a free-standing (101) film of 6 cation layers cut from tetragonal (P42/nmc) ZrO2, indexed on a 3.6 × 3.6 × 5.2 Å cell, bare, doped with 1 La for Zr and 1 F for O per 45 Å² cell, dopants in the middle layers
functional: PBEsol on r2SCAN+rVV10 geometries
remark: not checked against measurements
La doping energy relative to hexagonal La2O3 and HF as reactants and monoclinic ZrO2 and H2O as products: -0.710 eV per La
unsigned change in vacuum-level step relative to the undoped film: 0.20 eV